First-principles data

Formula  System  Theory  Remark  Result
a-InGaO (In:Ga = 1:1)  O atom (bonded to 1 In and 2 Ga; 2.64 Å from the defect) at an O vacancy holding one H (charge -1; as H on metal; the missing O was bonded to 3 In and 1 Ga; nearest metals In at 2.0 Å, Ga at 2.1 Å, In at 2.2 Å, In at 2.4 Å and Ga at 3.2 Å)  LAK on r2SCAN geometries  such values missed their lab check; a learned potential made the glass; it may ionize in a larger cell; metals trap two of the electrons, and in HSE06 such forms are almost never as stable as charge +1  quadrupole coupling C_Q of ¹⁷O 5.06 MHz
Si(100)-(2×1):H with one H on each dimer atom  etch step (*Si)2(*SiH)SiH + H2(g) → (*Si)(*SiH)SiH2 + *SiH (H2 breaking the Si-Si back bond), 1.18 nm² cell  HSE06-D3(BJ)//r2SCAN+rVV10  r2SCAN+rVV10 missed its lab check on barriers  activation barrier (from the adsorbed state) 2.63 eV; transition-state energy (relative to the separated reactants) 2.55 eV; reverse barrier 1.99 eV; overall barrier (largest rise from any state to a later one) 2.63 eV
low-density a-InGaZnO₄ model with ρ = 5.53 g·cm⁻³  O atom (of a hydroxyl; neighbours Zn at 2.05 Å (which has 4 O), In at 2.12 Å (5 O); H at 0.967 Å; 0.97 Å from the defect) at interstitial H (charge +1; as a hydroxyl; nearest metals In at 2.5 Å, Zn at 2.6 Å, Zn at 2.8 Å, Ga at 2.9 Å and Zn at 3.2 Å)  r²SCAN  such values missed their lab check; a learned potential made the glass  quadrupole coupling C_Q of ¹⁷O -6.29 MHz; field-gradient asymmetry η 0.54
one Cu atom on free-standing monolayer h-BN with a 21.8° tilt boundary of pentagons and heptagons, with B-B bonds  where it lands from below  r2SCAN+rVV10  this method missed its lab check  height above the sheet's mid-plane -1.94 Å